DFT results

r2SCAN predicts that Ce8Re13B12 (space group R-3m) has a bulk modulus of 224 GPa.

r2SCAN gives Co1 Nb2 Rh5 (space group Amm2) a bulk modulus of 255 GPa.